We ran scalar-relativistic Hartree-Fock on an isolated neutral H–Y atom pair (lowest state found, classical two-body scattering using the repulsive portion of V(R), COM collision energy) (remark: not checked against measurements) and found that its σMT(E = 100 eV) is 1.12 Å², its σMT(E = 300 eV) is 0.496 Å², its σMT(E = 1000 eV) is 0.161 Å² and its σMT(E = 3000 eV) is 0.0507 Å².
We ran r²SCAN on a TiN(001)/a-Ta2O5/TiN(001) stack with 5.2 additional O atoms per nm² (remark: one small model of the interface) and found that its Bader electron transfer from oxide to electrode per interface area is -5.42 per nm².
When one CH4 molecule in amorphous Si28B6P4O75 (BPSG, 3 B : 2 P : 14 Si) (most favorable site in one cell, center to nearest glass atom 3.03 Å before insertion, shortest contact after insertion 2.47 Å for H–O, no thermal motion) is calculated with r2SCAN+rVV10 (remark: the glass is a bond-switching model), the rigid-host harmonic frequency ω of guest mode 13 (in descending order of frequency) is 150 cm-1, the rigid-host harmonic frequency ω of guest mode 14 (in descending order of frequency) is 120 cm-1 and the rigid-host harmonic frequency ω of guest mode 15 (in descending order of frequency) is 90 cm-1.
When C on Si's site next to a vacancy of Si in diamond cubic Si (Fd-3m) (charge +1, spin 1/2, about C3v symmetry, nucleus: Si with 4 Si at 2.35 to 2.38 Å, 3.4 Å from the atom with the most spin, mean of 3 alike) is calculated with PBEsol on HSE06 geometries (remark: sensitive to the k-mesh), the atomic spin population (Voronoi partitioning) is 0.038 electrons.
When a N-on-Al antisite (N_Al) in aluminium nitride (AlN) (charge +1, spin 1/2, about Cs symmetry, nucleus: N with 1 N at 1.44 Å and 3 Al at 1.98 to 2.11 Å, 1.44 Å from the atom with the most spin) is calculated with DD-PBE0 on HSE06 geometries, the isotropic hyperfine parameter A_iso of ¹⁴N is 0.52 MHz, the nitrogen-14 anisotropic hyperfine parameter (A∥ − a)/2 is 4.12 MHz, the e²Qq/h (¹⁴N) is 5.97 MHz and the atomic spin population (Voronoi partitioning) is 0.062 electrons.
We ran ωB97M-V//ωB97X-D3(BJ) on gaseous AuMe(NH3) (name: ammine(methyl)gold) and found that its cation relaxation energy (E_relaxed − E_neutral geometry) is -0.10 eV.
When an isolated neutral Zn–Re atom pair (lowest electronic state found, relative to the separated-atom limit) is calculated with scalar-relativistic MP2 (remark: not checked against measurements; lacks spin-orbit coupling, which matters here), the interatomic potential at 2 Å is 2.778 eV, the interatomic potential at 2.2 Å is 1.393 eV, the interatomic potential at 2.4 Å is 0.688 eV and the interatomic potential at 2.6 Å is 0.292 eV.
When SiI2CH2CHCH2 adsorbed on the Si-terminated CoSi2(111) surface is calculated with r2SCAN+rVV10//rev-vdW-DF2 (remark: the same calculation in rev-vdW-DF2 missed its lab check), the formation energy relative to CH4(g), SiH4(g), HI(g) and H2(g) is -0.37 eV.
We ran ωB97M-V/SMD//B3LYP-D4 on the Si-O bond-breaking reaction in wet etching of As-doped oxide (modeled as a SiF3-OAs(OH)2 cluster) by aqueous HF2⁻ (1 M etchant, 3 more waters treated explicitly, associative channel) (remark: this method missed its lab check) and found that its IM3 adduct electronic energy (vs. free reactants) is -95.4 kJ mol⁻¹, its electronic energy of the fourth transition state relative to the separated reactants (Si-F forms and H transfer) is -73.1 kJ/mol, its electronic energy of INT4 (adduct) relative to the separated reactants is -105.4 kJ mol⁻¹, its electronic energy of the fifth transition state relative to the separated reactants (3 H transfers) is -104.0 kJ/mol, its electronic energy of the fifth intermediate (adduct) relative to the separated reactants is -129.3 kJ mol⁻¹ and its electronic energy of the sixth transition state relative to the separated reactants (Si-O breaks) is -98.8 kJ/mol.
When an O atom (in ClMoO2; bonded to Mo) of the adsorbed product of the step O-H* + MoO2Cl2 → O-MoO2Cl* + HCl on hydroxylated m-ZrO2(001) at a bridging OH coverage of 7.5 nm⁻² (coverage = 0.93/nm2) is calculated with r2SCAN ΔSCF on r2SCAN+rVV10 geometries (remark: its lab check passed, but had no case like this; the product may have lower forms), the O 1s core ionization energy (relative to the vacuum level of the surface with no adsorbate, calibrated using one experimental peak) is 535.58 eV, the O 1s binding energy shift relative to the substrate peak is 0.56 eV, the initial-state part of BE(O 1s) − BE(substrate O 1s) is 0.79 eV and the O 1s final-state shift vs. the substrate line is -0.23 eV.
When Ba-alloyed SrTiO3 perovskite with 1 Ba on the Sr sublattice per 4 formula units ((001) layer, 0% equibiaxial strain, Pm space group, pc axes a ≤ b) is calculated with PBEsol on r2SCAN+rVV10 geometries (remark: this method missed its lab check; for one orientation of the dopants), the high-frequency dielectric constant along a is 6.19, the high-frequency relative permittivity ε∞ in the b direction is 6.19 and the ε^∞_cc is 6.24.
We ran r²SCAN on an O atom (of a hydroxyl; neighbours In at 2.21 Å (which has 6 O), In at 2.32 Å (6 O), In at 2.34 Å (5 O); H at 0.993 Å; 0.99 Å from the defect) at interstitial H (charge +1; as a hydroxyl; nearest metals In at 2.5 Å, Ga at 2.7 Å, In at 2.7 Å, In at 2.9 Å and Ga at 2.9 Å) in amorphous In-Ga-Zn oxide (In:Ga:Zn = 2:1:2) (remark: such values missed their lab check; a learned potential made the glass) and found that its nuclear quadrupole coupling constant C_Q of ¹⁷O is -5.00 MHz and its electric field gradient asymmetry parameter is 0.51.